Computed values

[B2GP-PLYP-D3(BJ)//ωB97X-D3(BJ)] the gas-phase dissociation SiH(OH)3 → Si(OH)3 + H (remark: not checked against measurements): 0 K bond dissociation energy = 4.04 eV
[PBE0-D3(BJ)//ωB97X-D3(BJ)] AlCl + O channel of gas-phase AlOCl dissociation (remark: not checked against measurements): 0 K bond dissociation energy = 4.15 eV
[r2SCAN-D4//ωB97X-D3(BJ)] Rh + N2 dissociation channel of the isolated Rh(N2) molecule (remark: not checked against measurements; a ground state's spin is unsure; an atom's spin-orbit lowering may be too small): 0 K bond dissociation energy = 1.03 eV
[PBE0-D3(BJ)//ωB97X-D3(BJ)] gas-phase dissociation GaMe3(NMe3) → GaMe3 + NMe3 (remark: not checked against measurements): 0 K bond dissociation energy = 0.82 eV